GLLB-SC predicts that Cd2Bi2S4IBr (Cm) (+3.6% biaxial strain in the (001) plane) has an effective mass of electrons of 0.38 m₀.
GGA-PBEsol predicts that a two-dimensional (2D) nanosheet of YOBr has a nearest-neighbor distance averaged over all atoms of 2.517 angstrom, a thickness d from the bottommost to the topmost atom of 5.545 angstrom, a lattice parameter a of 3.789 angstrom and a mean bond length between the Y site and its 4 nearest neighbours of 2.204 angstrom.
GGA-PBEsol gives Ga4P3As (Amm2) (+1.5% uniaxial strain along [100]) (remark: without LO-TO splitting) a maximum zone-center phonon frequency (no LO-TO splitting) of 354 cm⁻¹.
r²SCAN gives TiZrCa₂O₆ (I4/m) (remark: doubtful) a harmonic mean of the directional hole effective masses of 0.758 m₀.
GGA-PBEsol predicts that LaFe2AsN (Cmcm) (+2% biaxial strain in the (100) plane, other dimensions held) has a density of states within about 0.2 eV of the Fermi energy of 0.617 states/eV per atom and an avg. in-plane stress (+ = tension) of 7.176 GPa.
PET-OMat-S (machine-learned potential) predicts that Zn₃HgCdS₅ (R3m) ((0001) biaxial strain, ε = -0.8%) has a cell volume per atom of 22.4 A^3/atom.
GGA-PBEsol gives Ge-I a density of states within about 0.2 eV of the Fermi energy of 0.018 states/eV per atom, a Voigt–Reuss–Hill shear modulus of 47.41 GPa, a Hill-averaged Young's modulus of 115.5 GPa, a stiffness matrix element C11 of 115.2 GPa, a stiffness matrix element C12 of 45.12 GPa and a stiffness matrix element C44 of 58.05 GPa. In the lab, it shows a shear modulus of 52 GPa (diamond cubic, 300 K, square root of c44(c11-c12)/2 from single-crystal constants), a Young's modulus of 136 GPa (diamond, isotropic polycrystal average), a C11 of 128.53 GPa (single crystal, 293 K, high purity), a C12 of 48.3 GPa (diamond, 300 K) and a C44 of 67.1 GPa (single crystal, 298 K).
GGA-PBE predicts that Zn₂CdS₃ (P3m1) (uniaxially strained by -3.6% along [11̄00]) has a harmonic mean of the directional hole effective masses of 0.489 m₀, a strain energy of 6.551 meV atom⁻¹ and a uniaxial stress (tension positive) of -2.505 GPa.
r²SCAN+rVV10 predicts that CdZnGeO₃ (P4mm) has a calculated E_gap of 0.00 eV.
GGA-PBEsol gives AlGa₃In₂N₆ (Cm) ((100) biaxial strain, ε = +0.75%) a lattice parameter a of 17.11 angstrom, a length of lattice vector b of 3.301 angstrom, a cell parameter along the c axis of 5.715 angstrom, a ρ of 6.000 g/cm³, a nearest-neighbor distance averaged over all atoms of 1.953 angstrom and a shortest center-to-vertex distance in the In coordination polyhedron of 2.090 angstrom.
PW91 gives Zn₃PbMgS₅ (R3m) (cell parameters taken from MgCdZn₃S₅) a harmonic mean of the directional hole effective masses of 1.376 m₀.
PBE+D3(BJ) gives VWS₂Se₂ (P3m1) (cell parameters taken from WMoS₂Se₂) a DOS(E_F) of 0.233 states/eV per atom, a spin polarization around the Fermi energy of -57.63 % and a largest local spin magnetic moment μ_spin of 0.669 μ_B.